Calculated properties

InGaZnO4 in the amorphous phase, H atom (neighbours Ga at 1.60 Å (which has 3 O), Ga at 2.12 Å (4 O); nearest O at 2.47 and 2.63 Å) at an O vacancy holding one H (charge -1; as H on metal; the missing O was bonded to 2 In and 1 Ga; nearest metals Ga at 2.1 Å, Ga at 2.3 Å, In at 2.6 Å, In at 2.8 Å and In at 3.5 Å); LAK on r2SCAN geometries (remark: such values missed their lab check, which had only other elements; a learned potential made the glass; it may ionize in a larger cell; metals trap two of the electrons, and in HSE06 such forms are almost never as stable as charge +1); quadrupolar coupling C_Q(²H) 0.076 MHz; quadrupolar asymmetry parameter η_Q 0.09